{"formula": "L10 PdPt", "sg": "P4/mmm", "xc": "DFT-r2SCAN", "Curie point T_c [K]": 247, "magnetic transition temperature from mean-field theory (MFT) [K]": 313, "paramagnetic Curie temperature θ_p [K]": 313, "bandwidth of the spin-wave dispersion [meV]": 724}